Calculated properties

Within DFT-LDA, a (11-20)-oriented surface of ordered Cs0.5K0.5CdP [P-3m1] (8.8 Å film) is found to have an ionization potential of 3.65 eV.
A (11-20)-oriented surface of ordered Ga0.25Al0.75As0.75Sb0.25 [P3m1] (10.2 Å film) was studied in DFT-LDA, where its ionization potential equals 5.13 eV.
A (010)-oriented surface of LaCuO3 [Ama2] (19.0 Å film) was studied in r2SCAN meta-GGA, where its ionization potential equals 4.87 eV.
A (010)-oriented surface of Ca6S5 [C2/m] (6.0 Å film) was studied in r2SCAN meta-GGA, where its ionization potential equals 3.47 eV.
Within r2SCAN+rVV10, a (100)-oriented surface of CsHO [Pnma] (4.4 Å film) is found to have an ionization potential of 3.79 eV.
Within r2SCAN meta-GGA, an Al atom occupying a Ga lattice site (AlGa) (next to 1 Ga, 1 S and 2 Te) in a sheet of Ga3TeSeS (16.7% Al) (remark: doubtful) is found to have an ionization potential of 5.55 eV.
Within r2SCAN meta-GGA, the (010) surface of Ga6P5Sb [Cm] (5.9 Å film) is found to have an ionization potential of 4.97 eV.
A (010)-oriented surface of ScO2 [C2/m] (10.1 Å film) was studied in DFT-LDA, where its ionization potential equals 4.93 eV.
A sheet of In2SeS [P63mc] (4 layers) was studied in r2SCAN+D3(BJ)-ATM+SOC, where its ionization potential equals 5.81 eV.
Within r2SCAN+rVV10, a (110)-oriented surface of Al2SbBi [I-42d] (4.4 Å film) is found to have an ionization potential of 5.09 eV.
A (11-20)-oriented surface of CsGeSbBr6 [P312] (7.2 Å film) was studied in DFT (PBEsol), where its ionization potential equals 6.21 eV.
Within DFT (PBEsol), a (010)-oriented surface of α-OsP4 (9.3 Å film) is found to have an ionization potential of 5.40 eV.